Simulation summary

r2SCAN predicts that intermetallic TaNb$_{3}$Ni$_{8}$Cu$_{4}$ (space group Fmm2) has a mean distance from Ta to its 12 nearest neighbours of 2.604 Å. r2SCAN gives intermetallic Ru$_{6}$TaMo$_{5}$Ni$_{4}$ (space group Fmm2) a mean distance from Ta to its 12 nearest neighbours of 2.744 Å. r2SCAN predicts that intermetallic Mg$_{5}$Zr$_{3}$Ta (space group Imm2) has a mean distance from Ta to its 12 nearest neighbours of 3.111 Å.